Calculated properties

formula  space group  case  functional  surface energy σ [J/m^2]
Ag15CuGa8B8O32  I-4  (101) surface  DFT (r2SCAN)  0.55